Simulation summary

Calculations on Pt4Sn7Sb6 [R3] with PBE yield a theoretical density of 8.91 g cm⁻³, an energy relative to competing phases of -8 meV per atom, a cohesive energy (E_coh) of 3.89 eV atom⁻¹ and a DOS at E_F of 0.095 per eV per atom.

Calculations on Fr2PdBr2Cl2 [I4/mmm] with r2SCAN+rVV10 yield a theoretical density of 5.59 g cm⁻³ and an energy relative to competing phases of 25 meV per atom.

Calculations on Y2MnRuO7 [Imma] with r2SCAN+U yield a theoretical density of 5.84 g cm⁻³, an energy relative to competing phases of -7 meV per atom and a DOS at E_F of 0.08 per eV per atom.

Calculations on Na2CoO3 [Cc] with r2SCAN yield a theoretical density of 3.71 g cm⁻³, an energy relative to competing phases of 29 meV per atom and a cohesive energy (E_coh) of 4.01 eV atom⁻¹.